DFT results

## ZrNi2Si2 in I4/mmm, +1.5% uniaxial strain along [001]
r²SCAN results
resistivity at 300 K: 12.6 μΩ cm

## BiSb3P4Se4 in P1
MACE-MPA-0+D3(BJ) (machine-learned potential) results
volume: 25.8 Å³/atom

## Mo6PtAg in Pm-3
DFT-LDA results
density of states within about 0.2 eV of the Fermi level: 0.793 states/eV per atom

## InAl3N3P in P3m1
GGA-PBEsol results
volume: 13.8 Å³/atom

## Ag2Bi2SeSF4 in Amm2
r2SCAN+D3(BJ) results
remark: doubtful: it includes the strain energy of another functional's geometry
energy of mixing from AgBiSF2 and AgBiSeF2 in the Cmcm structure: -1.393 meV/atom

## MoCoNi2Al2 in I4/mmm
r²SCAN results
remark: doubtful
bulk modulus: 192 GPa

## cinnabar-type mercury selenide, -1.5% isotropic strain within the (11-20) plane
r2SCAN+D3(BJ) results
strain normal to the (11-20) plane: 1.112 %

## LaGaIn2O6 in R-3
r²SCAN results
formation energy: -2.28 eV/atom

## Zr2N2Te in P63/mmc, at 15 GPa
GGA-PBEsol results
remark: without LO-TO splitting
highest zone-center phonon: 615 cm-1

## BaHfN2O8 in C2/m
r²SCAN results
remark: doubtful
electron effective mass: 1.40 m_e

## CsAcSe2 in P63/mmc, in the CsAcS2 lattice
MVS results
calculated smallest direct gap: 3.127 eV

## ScIr2AgB2 in Cmmm
PET-OMat-S (machine-learned potential) results
shear modulus (Hill average): 75.16 GPa
Young's modulus (Hill average): 197.5 GPa
Poisson's ratio (Hill average): 0.314
longitudinal speed of sound in a polycrystal: 4.975 km/s
transverse speed of sound in a polycrystal: 2.590 km/s
elastic Debye temperature: 359.7 K

## In5P2As2Sb in Cm, [100] axis strained uniaxially by -0.8%
GGA-PBEsol results
calculated band gap: 0.00 eV

## Ga6P3As2Sb in P3m1
GFN1-xTB (tight binding) results
lowest optical phonon at the zone centre (negative if imaginary): 26.80 cm⁻¹

## TiRu5Si4 in P4/mmm
GGA-PBEsol results
bulk modulus: 266 GPa

## CaInAlCl2F4 in C2
GGA-PBEsol results
remark: doubtful
electron effective mass: 1.50 m_e